DFT results

At the r²SCAN+rVV10 level, B3AlSb3As (Pmm2) shows a formation energy of 0.22 eV/atom.
According to r²SCAN-L, HfTi2SnS8 (hafnium titanium tin sulfide) (P3m1) (remark: doubtful: it includes the strain energy of another functional's geometry) has a formation energy of -1.29 eV/atom.